First-principles data

compound	symmetry	system	theory	result
In2TeSe	-	sheet, two layers, turned 180°, Se over In	PBE+D3(BJ)	binding energy per unit area between the two layers 0.298 J m-2
GaAlPAs	P4̄m2	m/n superlattice, m = 4, n = 4	GLLB-SC	m_h* (harmonic average over directions) 0.293 m_e